Computed values

* Si dangling bond (backed by three C) with As in place of the Si near the interface of nitrided SiO2 on the polar faces of 4H-SiC, interface 1, nitrided SiO$_2$ against the Si face ((0001)) of 4H-SiC, 0.7 Å into the 4H-SiC: TASK (remark: one site in one model; one charge is only metastable; the same calculation in HSE06 missed its lab check) thermodynamic charge-state transition energy (+2/+1) measured from the valence band top of 4H-SiC -0.80 eV, thermodynamic charge-state transition energy (+1/0) measured from the valence band top of 4H-SiC -0.26 eV
* a Si vacancy near the interface of Al2O3 on 4H-SiC(0001), 5.9 Å into the 4H-SiC from interface 1, the Si face, (0001), of 4H-SiC against Al2O3, at a site bonded to 4 C: DFT (r2SCAN) (remark: one site in one model; one charge is only metastable; the same calculation in HSE06 missed its lab check) thermodynamic charge-state transition energy (-3/-4) measured from the valence band top of 4H-SiC 2.80 eV